At the r2SCAN level, orthorhombic O$_{4}$SnTi in Cmmm shows a bulk modulus of 221 GPa.
According to r2SCAN, tetragonal HfNi$_{2}$S$_{4}$ in I4$_{1}$/a has a bulk modulus of 125 GPa.
According to r2SCAN, rhombohedral B$_{2}$MgO$_{4}$ in R$\bar{3}$ has a bulk modulus of 201 GPa.
At the r2SCAN+U level, rhombohedral Mn$_{2}$O$_{3}$ in R$\bar{3}$ shows a bulk modulus of 177 GPa. Experimentally, Mn2O3 (phase not stated) has a bulk modulus of 169.1 GPa.
At the r2SCAN+D4 level, orthorhombic Au$_{3}$H$_{2}$Pt in Cmcm shows a bulk modulus of 91 GPa.
At the r2SCAN level, orthorhombic NTiZr in Pmmn shows a bulk modulus of 162 GPa.
At the r2SCAN+rVV10 level, trigonal InSb$_{7}$Sn$_{4}$ in P$\bar{3}$m1 shows a bulk modulus of 58 GPa.
According to r2SCAN, monoclinic CaMgO$_{6}$Te$_{2}$ in P2$_{1}$/c has a bulk modulus of 80 GPa.
At the r2SCAN level, hexagonal Al$_{3}$Cu$_{2}$Dy in P6/mmm shows a bulk modulus of 110 GPa.
At the r2SCAN level, rhombohedral Ag$_{2}$NbO$_{6}$Ta in R3 shows a bulk modulus of 162 GPa.
At the r2SCAN+rVV10 level, W4Te2Se3S3 in R3m shows a bulk modulus of 48 GPa.
At the r2SCAN level, monoclinic O$_{12}$PbSnTi$_{2}$W$_{2}$ in Pc shows a bulk modulus of 119 GPa.